Simulation summary

Within r2SCAN+rVV10, C₄H₁₂Br₄CuN₂ (space group C2/c, #15) is found to have a bulk over shear modulus of 3.03, a longitudinal sound speed of 2.96 km/s, a transverse sound speed of 1.42 km/s, a mean sound speed of 1.60 km/s, a Debye temperature of 205 K and a minimum lattice thermal conductivity of 0.60 W/(m K).
Sn₃TiCa₄Si₄O₂₀ (space group P-1, #2) was studied in DFT-r2SCAN, where its bulk over shear modulus equals 2.06, its longitudinal sound speed equals 6.98 km/s, its transverse sound speed equals 3.79 km/s, its mean sound speed equals 4.23 km/s, its Debye temperature equals 549 K and its minimum lattice thermal conductivity equals 1.5 W/(m K).
Within DFT-r2SCAN, Zr₃Tl₂OF₁₂ (space group R-3m, #166) is found to have a bulk over shear modulus of 2.02, a longitudinal sound speed of 4.34 km/s, a transverse sound speed of 2.37 km/s, a mean sound speed of 2.65 km/s, a Debye temperature of 324 K and a minimum lattice thermal conductivity of 0.86 W/(m K).
RhRu₆Ta₅ (space group Immm, #71) was studied in DFT-r2SCAN (remark: metallic, and in good metals electrons carry most of the heat), where its bulk over shear modulus equals 2.63, its longitudinal sound speed equals 5.34 km/s, its transverse sound speed equals 2.68 km/s, its mean sound speed equals 3.01 km/s, its Debye temperature equals 360 K and its minimum lattice thermal conductivity equals 0.96 W/(m K).
Sr₆CaSnB₆O₁₈ (space group R-3, #148) was studied in DFT-r2SCAN, where its bulk over shear modulus equals 1.83, its longitudinal sound speed equals 5.68 km/s, its transverse sound speed equals 3.19 km/s, its mean sound speed equals 3.55 km/s, its Debye temperature equals 454 K and its minimum lattice thermal conductivity equals 1.2 W/(m K).
Within DFT-r2SCAN, AuPtYLa (space group Amm2, #38) (remark: metallic, and in good metals electrons carry most of the heat) is found to have a bulk over shear modulus of 3.42, a longitudinal sound speed of 3.44 km/s, a transverse sound speed of 1.58 km/s, a mean sound speed of 1.78 km/s, a Debye temperature of 182 K and a minimum lattice thermal conductivity of 0.43 W/(m K).
Within DFT-r2SCAN, PdYSi₂ (space group Pnma, #62) (remark: metallic, and in good metals electrons carry most of the heat) is found to have a bulk over shear modulus of 1.79, a longitudinal sound speed of 6.01 km/s, a transverse sound speed of 3.40 km/s, a mean sound speed of 3.78 km/s, a Debye temperature of 432 K and a minimum lattice thermal conductivity of 1.1 W/(m K).
HfOS (space group P2₁3, #198) was studied in DFT-r2SCAN, where its bulk over shear modulus equals 2.33, its longitudinal sound speed equals 5.38 km/s, its transverse sound speed equals 2.81 km/s, its mean sound speed equals 3.14 km/s, its Debye temperature equals 377 K and its minimum lattice thermal conductivity equals 0.99 W/(m K).